Calculated properties

Task: estimate the HISS result for a silicon dangling bond back-bonded to three oxygen atoms near the interface of SiO2 with Si0.5Ge0.5(001) coherently strained to Si (3.6 Å into the amorphous SiO2 from interface 2, total charge 0, reaction: Si• + NH3 → Si-NH2 + H) (remark: one path at one site in one model; the bonds that change differ from those named; an end point may not be fully relaxed; the products have a lower arrangement; not checked against measurements).
Answer: final-state energy relative to the isolated neutral dangling bond and gas-phase NH3 -0.16 eV